| Formula | Space group | Case | Method | Remark | Result |
|---|---|---|---|---|---|
| SiO₂/4H-SiC(11̄00) | - | C atom (bonded to 1 H at 1.10 Å and 3 Si at 1.89 Å; bonded to the added H; 3.0 Å into the 4H-SiC from the interface) at interstitial H (charge +1; 2.1 Å into the 4H-SiC from the interface) in a stack | PBEsol ΔSCF on HSE06 geometries | atoms' shifts narrowly missed their lab check; one small model of the interface | XPS binding-energy shift of C 1s from the same atom's defect-free value 0.96 eV; initial-state contribution to the C 1s core-level shift relative to the same atom without the defect 0.95 eV; C 1s chemical shift due to final-state effects, relative to the same atom in the defect-free system 0.01 eV |
| Cu_Ru defect 4.4 Å below the Ru(101̄1) surface | - | - | BEEF-vdW on rescaled rev-vdW-DF2 geometries | the same calculation in rev-vdW-DF2 missed its lab check on pure metals | substitutional formation energy E_form (Cu supplied by solid copper, Ru removed to solid ruthenium) 0.85 eV |
| Ga₃AlP₄ | P4̄3m | Li-for-Ga substitution, ordered phase of the alloy | DFT (r2SCAN) | this charge state isn't settled | nearest-neighbor Li-Ga distance (charge state +4) 2.46 Å; magnitude of the Li displacement from its lattice site for defect charge +4 2.39 Å |
| bare (001) surface of monoclinic HfO₂ | - | N atom (bonded to 2 C and Si) of intact adsorbed SiMe2(NMe2)2, adsorbed at an areal density of 0.95/nm² | HSE06 ΔSCF on r2SCAN+rVV10 geometries | its lab check passed, but had no case like this; the surface is metastable, as it has a lower form; a bond of the surface opens | N 1s core-level binding energy (CLBE, from the surface's pre-adsorption vacuum level, aligned to one measured peak) 404.13 eV |
| SiH3(NMe2) adsorbed on diamond(111), with one H on each top C atom | - | coverage 1.14 per nm², intact | HSE06-D3//r2SCAN+rVV10 | not checked against measurements | Ead (negative values indicate attraction to the surface) -0.44 eV |
| amorphous Ga-Zn oxide (Ga:Zn = 2:1) | - | H atom (neighbours Ga at 1.69 Å (which has 4 O), Ga at 1.76 Å (4 O); nearest O at 2.39 and 2.39 Å) at interstitial H (charge -1; as H on metal; nearest metals Ga at 1.7 Å, Ga at 1.8 Å, Zn at 2.7 Å, Zn at 3.0 Å and Ga at 3.1 Å) | HSE06 on r2SCAN geometries | such values missed their lab check, which had only other elements; a learned potential made the glass; usually not the lowest form at this charge | ²H quadrupole coupling constant C_Q 0.061 MHz; asymmetry ηQ of the quadrupole coupling tensor 0.51 |
| alpha-cristobalite SiO₂ (101) surface carrying 4.9 × 10¹⁴ single silanols/cm² | - | band of the antisymmetric deformation of CH3 bonded to C (12 modes per cell) at the reacting site after the step O-H* + Hf(OiPr)4 → O-Hf(OiPr)3* + iPrOH, computational cell 1.6 nm² in area | r2SCAN+rVV10 | such values missed their lab check in r2SCAN+rVV10; the product may have lower forms | harmonic vibrational frequency (intensity-weighted average) 1483 1/cm; harmonic frequency with H replaced by D 1065 1/cm |
| zincblende GaP | - | Sn-for-P substitution, charge +1, spin 1, about C3v symmetry, nucleus: Ga with 3 P at 2.35 Å and 1 Sn at 2.53 Å, 2.53 Å from the atom with the most spin | PBEsol on HSE06 geometries | the ground state is unsure; rough, as it's sensitive to the k-mesh; the isotropic part lacks core polarization | Fermi contact term for ⁶⁹Ga -31.5 MHz; dipolar hyperfine coupling T(⁶⁹Ga) (A∥ = A_iso + 2T) -1.08 MHz |
| interstitial H near SiO₂-covered polar faces of GaN | - | in the GaN layer, 1.2 Å from its Ga-polar (0001) boundary with SiO₂ (interface 1), +1 state bonded to 1 N, -1 state to 1 Ga | hybrid DFT (HSE06) | one site in one model; shallow levels aren't counted; its depth differs with its charge | stable charge state at the VBM of GaN 1 e; most stable defect charge when the Fermi energy is at the bottom of the GaN conduction band -1 e |
| the reaction Zr(cyclo[CCHCHCHCH])Cl3* → ZrCl3* + cyclo[CCHCHCHCH]* on Al-terminated D023-ZrAl3(110) | - | - | RPBE//rev-vdW-DF2 | - | activation energy from the adsorbed reactant 1.13 eV |
| amorphous In-Ga-Zn-O (In:Ga:Zn = 10:1:1) | - | O atom (bonded to 3 In and 1 Zn; 3.07 Å from the defect) at an O vacancy with one H 2.5 Å away (charge -1; as H on metal; the missing O was bonded to 3 In and 1 Ga; the metals nearest to the vacant site are Ga at 1.6 Å, In at 2.1 Å, In at 2.2 Å, In at 2.4 Å and In at 3.6 Å) | HSE06 on r2SCAN geometries | such values missed their lab check; a learned potential made the glass; the structure isn't a minimum in HSE06; metals trap two of the electrons, and in HSE06 such forms are almost never as stable as charge +1 | ¹⁷O QCC (C_Q) 3.37 MHz |
| amorphous InZnO_x (In/Zn = 1/5) | - | O atom (bonded to 3 In and 1 Zn at 1.96 to 2.31 Å), undefected host, quenched structure no. 3 | r2SCAN with semicore states | such values missed their lab check; a learned potential made the glass | ¹⁷O QCC (C_Q) 1.78 MHz |
| baddeleyite (ZrO₂) | - | La-for-Zr substitution neighboring an O vacancy, charge state 0, total spin 1/2, O site with CN = 3 (avg. O–Zr 2.09 Å), point group ≈ C1 | r2SCAN on HSE06 geometries | - | total lanthanum spin population 0.19 electrons; total oxygen spin population 0.29 electrons; total zirconium spin population 0.52 electrons |
| reaction of GeCl₄ with (CH₃)₂NNH₂ to form GeCl₃NHN(CH₃)₂ and HCl in the gas phase | - | - | transition-state theory with Eckart tunneling on CCSD(T)//ωB97X-D3(BJ) | the same calculation in ωB97M-V missed its lab check on rates; its basis overbinds saddles with such heavy atoms, so the barrier is probably too low | log10 k at 100 °C (high-pressure limit, k in cm³ molecule⁻¹ s⁻¹) -23.3; log10 k at 200 °C (high-pressure limit, k in cm³ molecule⁻¹ s⁻¹) -21.6; log10 k at 300 °C (high-pressure limit, k in cm³ molecule⁻¹ s⁻¹) -20.4; log10 k at 400 °C (high-pressure limit, k in cm³ molecule⁻¹ s⁻¹) -19.6 |
| a single Ta adatom on Rh(111) | - | - | DFT-PBEsol | the same calculation in r2SCAN+rVV10 missed its lab check on barriers | Ea for hopping along the fast-diffusion direction 0.415 eV |
| amorphous In-Ga-Zn-O (In:Ga:Zn = 3:1:1) | - | O atom (of a hydroxyl; neighbours In at 2.23 Å (which has 6 O), In at 2.24 Å (6 O), Zn at 2.34 Å (6 O); H at 0.974 Å; 0.97 Å from the defect) at interstitial H (charge +1; as a hydroxyl; nearest metals In at 2.4 Å, Zn at 2.5 Å, Zn at 2.6 Å, In at 2.6 Å and In at 2.6 Å) | r2SCAN with half a core hole | such values missed their lab check; a learned potential made the glass | defect-induced shift of the same atom's O K-edge onset 1.99 eV; O K-edge absorption centroid shift relative to the same atom without the defect 1.31 eV |
| OH⁻/N(CH₃)₄⁺ attack on the Si–O bond of Si(NH₂)(OH)₂–OSiH₃ (SiON cluster model) in water | - | 3 additional explicit water molecules, 1 M preassociated etchant, associative pathway | PBE0-D3(BJ)/SMD//B3LYP-D4 | this method missed its lab check; in ωB97M-V/SMD it lies below a neighboring minimum, so is no barrier from that side | ΔG(separated reactants → H-transfer TS3) at 25 °C -6.8 kJ mol⁻¹ |
| a-Si₂N₂O | - | reaction Si-O + H2S → Si-SH + H-O of one molecule with one Si-O bond, single typical site: bond length 1.64 Å, Si under attack with 1 O and 3 N neighbors, departing O with 2 Si neighbors and a bond angle of 133° | PBE0-D3(BJ) on r2SCAN+rVV10 geometries | a learned potential made the glass | theoretical Γ-point band gap of the cell before the molecule is introduced 4.96 eV; theoretical Γ-point band gap of the supercell in the pre-reaction complex 5.11 eV |
| amorphous In-Ga-Zn-O (In:Ga:Zn = 3:1:2) | - | Ga atom (bonded to 4 O; 2.34 Å from the defect) at interstitial H (charge -1; as a hydroxyl; nearest metals Ga at 2.3 Å, Zn at 2.5 Å, In at 2.6 Å, In at 2.8 Å and Zn at 2.8 Å) | DFT (r2SCAN) | not checked against measurements; a learned potential made the glass; it may ionize in a larger cell; metals trap two of the electrons, and in HSE06 such forms are almost never as stable as charge +1; without the cell's charged background, about 0.2 eV higher per unit of positive charge; with the core hole its sign may differ | initial-state Ga 1s binding energy relative to the average for gallium in the defect-free film 0.27 eV; Ga 1s binding energy shift in the initial-state approximation, relative to the same atom without the defect 0.22 eV |
| HF₂⁻-induced Si–O bond scission in Si(CH₃)₂(OH)–OSi(OH)₃ (low-k OSG cluster model) in aqueous solution | - | 3 extra explicit H2O, [etchant] = 1 M, associative pathway | ωB97M-V/SMD//B3LYP-D4 | this method missed its lab check; a lower path may exist; rough, as its top isn't a saddle | ΔG‡ component at 25 °C from the electronic energy in vacuum -109.5 kJ mol⁻¹; continuum solvation term of the activation Gibbs energy ΔG‡ at 25 °C 96.1 kJ mol⁻¹; ΔZPE‡ at 25 °C 22.7 kJ mol⁻¹; thermal contribution to the activation enthalpy (excluding zero-point energy) at 25 °C -8.5 kJ mol⁻¹; entropy term (-TΔS) of the free energy barrier at 25 °C 73.7 kJ mol⁻¹ |
| the aqueous cleavage of the Si-Sb bond of SiH2(OH)-SbH2 (a cluster model of antimony-doped silicon) by acid hydrolysis with H3O⁺ | - | 3 further explicit waters, etchant at 1 mol/L, associative path | ωB97M-V/SMD//B3LYP-D4 | this method missed its lab check; probably too high, as the hydronium must stay beside the bond | reactant-complex free energy at 25 °C, referenced to the free reactants 32.3 kJ mol⁻¹; first-TS Gibbs energy measured from the separated reactants, 2 H transfers, 25 °C 110.7 kJ mol⁻¹; free energy of INT1 (bond still intact) relative to isolated reactants at 25 °C 81.2 kJ mol⁻¹; relative Gibbs energy of the adduct INT2 (25 °C, separated reactants as zero) 88.8 kJ mol⁻¹; Gibbs free energy of TS3 (Si-Sb bond cleavage and H transfer) relative to the separated reactants at 25 °C 92.1 kJ mol⁻¹; Gibbs energy ΔG of the post-reactive complex relative to the reactants at infinite separation (25 °C) -37.4 kJ mol⁻¹ |
| elementary step CO₂* → CO* + O* on the O-precovered (17.0 per nm²) Si-terminated Mo₃Si(110) surface | - | slab area 1.35 × 10⁻¹⁴ cm² per cell | r2SCAN+rVV10//rev-vdW-DF2 | the same calculation in rev-vdW-DF2 missed its lab check on clean surfaces' barriers; the layer has a lower arrangement that the search missed; the surface itself rearranges; counts from the reactant's rearranged layer; the top may be too high, as its layer is in a higher form than the reactant's; the search may have missed a lower arrangement of the layer; may include a further rebuilding of the surface; it binds differently on the clean surface | ETS(covered) − ETS(clean), both relative to the gas phase 1.47 eV |
| clean θ-TaN(0001) slab terminated in Ta | - | ordered monolayer of the carboxylic acid C11H5F17O2 (R-COOH → RCOO* + ½ H2, R = 1H,1H,2H,2H-perfluorodecyl) | r2SCAN+rVV10 on rev-vdW-DF2 geometries | not checked against measurements; the uncoated surface has a lower, rebuilt form; a small difference, which magnifies errors; at one density or more, a carboxylate has bent over, and binds through its carbon too | differential reaction energy per molecule from 2.69 to 3.36 molecules/nm² (negative = favorable) -4.6 eV; differential reaction energy per molecule from 3.36 to 3.84 molecules/nm² (negative = favorable) -1.5 eV |
| gas-phase abstraction Rh(EtCp)(CO)2 + CH₃ → Rh(cyclo[C(CH₂CH₂)CHCHCHCH])(CO)₂ + CH₄ | - | - | PW6B95-D3(BJ)//ωB97X-D3(BJ) | the same calculation in ωB97M-V missed its lab check on activation energies | enthalpy barrier at 298 K with respect to the free reactants on the doublet potential energy surface 43.9 kJ mol⁻¹ |